Simulation summary

Y$_{3}$TiO [Pm$\bar{3}$m, No. 221]; OFR2; magnetic moment per atom: 0.44 Bohr magnetons per atom
In$_{2}$Al$_{2}$N$_{3}$As [P$\bar{4}$m2, No. 115]; r²SCAN; calculated electronic band gap: 0.00 eV